Computed values

Q: What does DFT-LDA give for rhombohedral GaAlS3 (R32, no. 155)?
A: The calculated smallest direct gap is 1.598 eV.